DFT results

trigonal PtKO6I(11-20) surface (P312), 7.8 Å thick | DFT (r2SCAN) | VBM depth below vacuum 6.5 eV
Cd2HgS3 (Cmc21), (100) surface, 12.4 Å film | DFT (PBEsol) | VBM depth below vacuum 5.8 eV
α-lithium iridate(010) surface, 12.6 Å thick | DFT (LDA) | VBM depth below vacuum 5.4 eV
double perovskite OsScCa2O6(010) surface, 5.6 Å thick | HISS (remark: not the ground state) | VBM depth below vacuum 6.2 eV